First-principles data

* clean a-HfO2 surface, HfCl4 adsorbed on a full inhibitor layer of aniline (bound by aniline → C6H6N* + H*; 1.7 per nm²), less one molecule per cell,, A = 1.19 nm², P = 10 Pa: transition-state theory on ωB97M-V//r2SCAN+rVV10 (remark: not checked against measurements; one patch of a glass that a learned potential made; the reference layer relaxed to a lower form; with estimated vibrations) lg θeq for molecular adsorption at 250 °C, with no reactions considered 0.0